Simulation summary

Within r2SCAN, BaZn$_2$Ga$_3$ in P6/mmm is found to have a colour CIELAB (L*) of 84, a colour CIELAB (a*) of 0.00, a colour CIELAB (b*) of -5 and a colour CIELAB (C*) of 5.
YSc$_2$AuO in P4/mmm was studied in r2SCAN, where its colour CIELAB (L*) equals 77, its colour CIELAB (a*) equals -5, its colour CIELAB (b*) equals 5 and its colour CIELAB (C*) equals 7.
Within r2SCAN+rVV10, BiUTe in P4/nmm is found to have a colour CIELAB (L*) of 64, a colour CIELAB (a*) of -1, a colour CIELAB (b*) of -5 and a colour CIELAB (C*) of 5.
Within r2SCAN, Sr$_2$AuSn in P4/mmm is found to have a colour CIELAB (L*) of 75, a colour CIELAB (a*) of 11, a colour CIELAB (b*) of 9 and a colour CIELAB (C*) of 14.
MoNi$_6$Ga in P4/mmm was studied in r2SCAN, where its colour CIELAB (L*) equals 85, its colour CIELAB (a*) equals -1, its colour CIELAB (b*) equals 2 and its colour CIELAB (C*) equals 3.
Within r2SCAN, HoRh$_6$Ge$_4$ in P-6m2 is found to have a colour CIELAB (L*) of 76, a colour CIELAB (a*) of 3, a colour CIELAB (b*) of 0.00 and a colour CIELAB (C*) of 3.
Within r2SCAN, Cs2KZnF6 in Fm-3m is found to have a colour CIELAB (L*) of 40, a colour CIELAB (a*) of -6, a colour CIELAB (b*) of -25 and a colour CIELAB (C*) of 26.
Within r2SCAN, Mg$_3$PdAg in Cmcm is found to have a colour CIELAB (L*) of 85, a colour CIELAB (a*) of -1, a colour CIELAB (b*) of 0.00 and a colour CIELAB (C*) of 1.
Within r2SCAN, HfRu$_6$Ga$_5$ in Cmmm is found to have a colour CIELAB (L*) of 69, a colour CIELAB (a*) of -4, a colour CIELAB (b*) of -4 and a colour CIELAB (C*) of 6.
Within r2SCAN, CaLa$_2$Ir$_2$ in P4/mbm is found to have a colour CIELAB (L*) of 78, a colour CIELAB (a*) of 2, a colour CIELAB (b*) of -3 and a colour CIELAB (C*) of 3.
W2Ru5GaB2 in P4/mbm was studied in r2SCAN, where its colour CIELAB (L*) equals 78, its colour CIELAB (a*) equals 1, its colour CIELAB (b*) equals 1 and its colour CIELAB (C*) equals 1.
intermetallic URh₆In in P4/mmm was studied in r2SCAN, where its colour CIELAB (L*) equals 83, its colour CIELAB (a*) equals 1, its colour CIELAB (b*) equals -1 and its colour CIELAB (C*) equals 1.
Hf$_2$ZrAs in Cmcm was studied in r2SCAN, where its colour CIELAB (L*) equals 77, its colour CIELAB (a*) equals 1, its colour CIELAB (b*) equals 5 and its colour CIELAB (C*) equals 5.
Hf6TaIn5 in Cmmm was studied in r2SCAN, where its colour CIELAB (L*) equals 77, its colour CIELAB (a*) equals 0.00, its colour CIELAB (b*) equals 1 and its colour CIELAB (C*) equals 1.
Within r2SCAN, Nb5MoMn4 in P4/mmm is found to have a colour CIELAB (L*) of 84, a colour CIELAB (a*) of 0.00, a colour CIELAB (b*) of 1 and a colour CIELAB (C*) of 1.
Within r2SCAN, Fe$_2$Rh$_4$ZnAl in P4/mmm is found to have a colour CIELAB (L*) of 81, a colour CIELAB (a*) of 0.00, a colour CIELAB (b*) of -2 and a colour CIELAB (C*) of 2.
TiAuZn$_6$ in P4/mmm was studied in r2SCAN, where its colour CIELAB (L*) equals 81, its colour CIELAB (a*) equals 0.00, its colour CIELAB (b*) equals 0.00 and its colour CIELAB (C*) equals 0.00.
Within r2SCAN, Fe$_4$NiPt in Pmmm is found to have a colour CIELAB (L*) of 81, a colour CIELAB (a*) of 0.00, a colour CIELAB (b*) of 1 and a colour CIELAB (C*) of 1.
Within r2SCAN, HfRhPtAu in I-4m2 is found to have a colour CIELAB (L*) of 75, a colour CIELAB (a*) of 3, a colour CIELAB (b*) of -6 and a colour CIELAB (C*) of 7.
Within r2SCAN, Y$_6$NSe$_3$S$_2$ in C2/m is found to have a colour CIELAB (L*) of 73, a colour CIELAB (a*) of 4, a colour CIELAB (b*) of 35 and a colour CIELAB (C*) of 35.
MgPdRh$_2$O$_6$ in Cmmm was studied in r2SCAN, where its colour CIELAB (L*) equals 60, its colour CIELAB (a*) equals -4, its colour CIELAB (b*) equals -7 and its colour CIELAB (C*) equals 8.
Mn$_2$PtZn in F-43m was studied in r2SCAN, where its colour CIELAB (L*) equals 73, its colour CIELAB (a*) equals -3, its colour CIELAB (b*) equals 4 and its colour CIELAB (C*) equals 5.
AgAu$_6$Bi in P4/mmm was studied in r2SCAN, where its colour CIELAB (L*) equals 86, its colour CIELAB (a*) equals 2, its colour CIELAB (b*) equals 7 and its colour CIELAB (C*) equals 7.
Within r2SCAN, Au$_3$SnSb$_2$ in I4/mmm is found to have a colour CIELAB (L*) of 92, a colour CIELAB (a*) of 0.00, a colour CIELAB (b*) of 0.00 and a colour CIELAB (C*) of 0.00.
Within r2SCAN, ScZnIn in P6$_3$mc is found to have a colour CIELAB (L*) of 75, a colour CIELAB (a*) of 2, a colour CIELAB (b*) of 5 and a colour CIELAB (C*) of 6.
Within r2SCAN, Ca$_2$Cu$_7$Ga in P-4m2 is found to have a colour CIELAB (L*) of 87, a colour CIELAB (a*) of 3, a colour CIELAB (b*) of 9 and a colour CIELAB (C*) of 9.
Pd$_4$AgGa in Cmmm was studied in r2SCAN, where its colour CIELAB (L*) equals 81, its colour CIELAB (a*) equals 2, its colour CIELAB (b*) equals 6 and its colour CIELAB (C*) equals 7.
WFeRu$_2$ in P4/mmm was studied in r2SCAN, where its colour CIELAB (L*) equals 84, its colour CIELAB (a*) equals 0.00, its colour CIELAB (b*) equals 1 and its colour CIELAB (C*) equals 1.
VRuPt$_2$ in P4/mmm was studied in r2SCAN, where its colour CIELAB (L*) equals 85, its colour CIELAB (a*) equals 2, its colour CIELAB (b*) equals -3 and its colour CIELAB (C*) equals 3.
Ca$_2$GaSi in Amm2 was studied in r2SCAN, where its colour CIELAB (L*) equals 74, its colour CIELAB (a*) equals 3, its colour CIELAB (b*) equals 6 and its colour CIELAB (C*) equals 7.
Zr2Rh5Sb in Pbam was studied in r2SCAN, where its colour CIELAB (L*) equals 79, its colour CIELAB (a*) equals 0.00, its colour CIELAB (b*) equals 1 and its colour CIELAB (C*) equals 1.
Within r2SCAN, Sc$_4$PtAgAu$_2$ in R-3m is found to have a colour CIELAB (L*) of 70, a colour CIELAB (a*) of 9, a colour CIELAB (b*) of 17 and a colour CIELAB (C*) of 19.